Sn2Fe3MnF12 [C2, monoclinic] by r2SCAN meta-GGA → formation energy from the elements -2.40 eV/atom
Se3S [P1, triclinic] by HSE06+D3(BJ) → computed bandgap 1.87 eV
Sc2BiSbTe6 [Pm] by HSE06+D3 → atomic volume 31.4 Å³/atom
Ir3Ta [R-3m, rhombohedral], (0001) facet, 11.1 Å slab by DFT (PBEsol) → specific surface energy 2.96 J m⁻²
CdZnTe2 [Pmc21], (110) surface, 11.5 Å film by r2SCAN meta-GGA → electron affinity χ 3.63 eV
Nb8MoRh7 [Cmmm], far pair by r2SCAN meta-GGA → electronic density of states near the Fermi level (within about 0.4 eV) 0.785 states/eV per atom
TiZrN2 [P-3m1, trigonal], neutral Ti monovacancy, 32 atoms/cell by r2SCAN meta-GGA → mean outward NN displacement Δr around the defect 0.115 Å, maximum atomic displacement in the host lattice 0.118 Å
Ni5Sc [P6/mmm, hexagonal], substitutional Al on the Ni site (6-fold site), dopant: Al, 6.67% by r2SCAN meta-GGA → electronic density of states near the Fermi level (within about 0.4 eV) 0.863 states/eV per atom, spin polarisation near the Fermi level -32.40 %, largest local magnetic moment (spin contribution) 0.352 μB